Computed values

CH3CH2OH* dissociation to CH2CH2OH* and H* on the Ru(0001) surface with 1.9 preadsorbed EtCp ligands per nm², 1.59 nm² cell by r2SCAN+rVV10//rev-vdW-DF2 (remark: the same calculation in rev-vdW-DF2 missed its lab check on clean surfaces' barriers; it binds differently on the clean surface; the clean surface's cell may differ in width) -> transition-state destabilisation relative to the clean surface, both energies referenced to the gas (positive = less stable) 0.46 eV
loss of one O atom from adsorbed MoO(C6H6) to the Mo(110) surface, leaving Mo(C6H6)* and O*, at an oxygen precoverage of 10.7 atoms per nm², 1.12 nm² cell by optB88-vdW//rev-vdW-DF2 (remark: the same calculation in rev-vdW-DF2 missed its lab check on clean surfaces' barriers; the layer has a lower arrangement that the search missed; the barrier may be far too high, as the path may not begin at the reactant's lowest pose; the layer rearranges into a higher form than its reference, and a lower one may exist; only an estimate, as no saddle converged; it binds differently on the clean surface) -> transition-state destabilisation relative to the clean surface, both energies referenced to the gas (positive = less stable) 1.75 eV